Simulation summary

the gas-phase ligand exchange GeCl4 + Al(CH3)3 → GeCl3CH3 + Al(CH3)2Cl
functional: ωB97X-D3(BJ)
first reactant's reacting Ge–Cl bond length: 2.11 Å
Mayer bond order (MBO) of the reactive Ge–Cl bond in the first reactant: 1.12
Hirshfeld stockholder charge of the first reactant's germanium atom: 0.42 e
d(Al–C) of the reacting bond in the second reactant: 1.96 Å
MBO(Al–C) for the reacting bond in the second reactant: 1.05
Hirshfeld partial charge on the Al atom of the second reactant: 0.59 e

gaseous GeCl2(NEt2), name: dichloro(diethylamido)germanium
functional: ωB97X-D3(BJ)
center-to-ligand Ge-Cl separation: 2.170 Å
Ge–N separation: 1.826 Å
Cl–Ge–Cl valence angle: 108 deg
smallest Cl–Ge–N bond angle: 105 deg
largest Cl–Ge–N bond angle: 106 deg

gaseous GeCl3(SH)
functional: PBE0-D3(BJ)
d_Ge-Cl (central atom-ligand bond): 2.121 Å
d_Ge-S (central atom-ligand bond): 2.184 Å
central Ge atomic charge from intrinsic atomic orbitals: 0.95 e
Bader charge of the central Ge atom: 1.85 e

gaseous GeClBr3⁻, doublet, anion of: tribromochlorogermane
functional: ωB97X-D3(BJ)
Ge–Cl separation: 2.210 Å
shortest center-to-ligand Ge-Br distance: 2.380 Å
longest Ge(center)–Br(ligand) distance: 2.508 Å
smallest Br–Ge–Br valence angle: 103 deg
widest Br–Ge–Br angle: 141 deg
Br-Ge-Cl bond angle: 101 deg

gaseous GeClI2⁻, singlet, anion of: chlorodiiodogermyl radical
functional: ωB97X-D3(BJ)
Ge–Cl separation: 2.272 Å
center-to-ligand Ge-I separation: 2.649 Å
Cl-Ge-I bond angle: 97 deg
I–Ge–I valence angle: 98 deg